First-principles data

Q: What does DD-PBE0 on HSE06 geometries give for the complex formed by the F interstitial and C-site Cl in 4H-SiC (space group P6_3mc) (4H polytype, charge +1, spin 1/2, on the hexagonal site of C, about C1 symmetry, nucleus: C with 4 Si at 1.86 to 1.90 Å, 4.38 Å from the atom with the most spin)?
A: The isotropic ¹³C hyperfine coupling a is 30.8 MHz, the axial ¹³C hyperfine coupling b (A∥ = a + 2b) is 0.94 MHz and the net spin on the atom (in its Voronoi cell) is 0.013 electrons.

Task: estimate the PBEsol on HSE06 geometries result for Au on a lattice site in diamond (C) (charge 0, spin 3/2, about Td symmetry, nucleus: C with 4 C at 1.54 to 1.56 Å, 2.96 Å from the atom with the most spin, mean of 12 alike).
Answer: isotropic ¹³C hyperfine coupling a 3.49 MHz, axial ¹³C hyperfine coupling b (A∥ = a + 2b) -0.38 MHz and net spin on the atom (in its Voronoi cell) 0.016 electrons